First-principles data

Nb3Pd [Pm-3n] / DFT (PBEsol) / formation energy -0.17 eV per atom